DFT results

rhombohedral Zn3Al2SeS5 (R3) / HSE / high-frequency relative permittivity 4.89 / index of refraction 2.21 / birefringence δ 0.013 / R (below Eg) 0.142 / electronic polarizability volume 31.5 Å³ per formula unit
monoclinic BaWN3 (C2/m) / r²SCAN (remark: has imaginary modes) / most imaginary phonon frequency -36 cm^-1 / maximum phonon frequency 1303 cm^-1